Simulation summary

According to ωB97M-V//ωB97X-D3(BJ), gaseous SeCl(NiPr2) (name: chloro(diisopropylamido)selenium) has a Cl 3p character of the excess-electron orbital in the fragmented anion of 93 % and a √⟨r²⟩ for the orbital holding the added electron in the fragmented anion of 1.5 Å.